Calculated properties

At the r2SCAN level, arsenopyrite FeAsS shows a frequency of the highest phonon mode of 484 cm-1, a highest LO phonon frequency at Γ of 484 cm-1, a mean vibrational frequency of 283 cm-1, a first-moment Debye temperature of 544 K, a largest frequency gap in the phonon band structure of 0 cm-1 and a vibrational zero-point energy of 52.7 meV per atom.
At the r2SCAN level, high-temperature Y(BH₄)₃ shows a static relative permittivity of 5.0.